Simulation summary

Calculations on RuSeS in Pmn21 with r²SCAN (remark: signs depend on the cell's orientation) yield a piezoelectric stress coefficient (e15) of 0.05 C/m², a piezoelectric stress coefficient (e24) of 0.07 C/m², a piezoelectric stress coefficient (e31) of -0.07 C/m², a piezoelectric stress coefficient (e32) of 0.02 C/m² and a piezoelectric stress coefficient (e33) of -0.20 C/m².
With PBEsol+U, we obtain for FeCuP<sub>2</sub>O<sub>7</sub> in P1 (remark: signs depend on the cell's orientation) a piezoelectric stress coefficient (e34) of -0.18 C/m² and a piezoelectric stress coefficient (e36) of -0.01 C/m².